Fe3Co4 (space group R-3m) | r²SCAN | average Bader volume of Fe 10.9 Å³ | average Bader volume of Co 11.7 Å³
Cs6AtBr5 (space group C2/m) | r2SCAN shifted to the HSE06 gap + spin-orbit coupling | static refractive index n(0) 1.66 | optical permittivity ε_opt 2.75 | 589 nm refractive index 1.69 | double refraction at long wavelengths 0.001 | birefringence at 589 nm 0.001 | Abbe's number 29
YbSc3(BO3)4 (space group P-1) | r²SCAN | local magnetic moment on Yb 0.94 μ_B
K5YbMo4O16 (space group C2/c) | r²SCAN | K 3p orbital occupancy per atom 6.0 | band center ε_3p − E_VBM of occupied K states -11.17 eV | Yb 5d orbital occupancy per atom 1.2 | band center ε_5d − E_VBM of occupied Yb states -2.92 eV | Yb 4f orbital occupancy per atom 13 | band center ε_4f − E_VBM of occupied Yb states -1.24 eV